DFT results

| formula | space group | case | functional | DOS within ~0.4 eV of E$_F$ [states/eV per atom] |
|---|---|---|---|---|
| tetragonal Sr$_2$Au$_3$Ga$_4$Bi | P$\bar{4}$m2, #115 | neutral missing gallium atom ($\mathrm{v_{Ga}}$) (site 1 of 3), 30-atom cell | HSE12s | 0.385 |
| WCoGe2Si2 | P4/mmm | neutral Ge vacancy, 24-atom cell | GGA-PBEsol | 0.318 |